DFT results

Within rSCAN, Li2Mn3NbO8 in C2/m, #12 is found to have a highest spin moment of any atom of 3.691 μ_B.
CPTa2 in P63/mmc, #194 was studied in DFT-PBEsol, where its DOS within ~0.2 eV of EF equals 0.293 states/eV per atom, its shear modulus (VRH average) equals 161.6 GPa, its Young's modulus E in the Hill approximation equals 400.6 GPa, its single-crystal elastic constant C11 equals 416.2 GPa, its single-crystal elastic constant C12 equals 129.2 GPa and its single-crystal elastic constant C13 equals 194.8 GPa.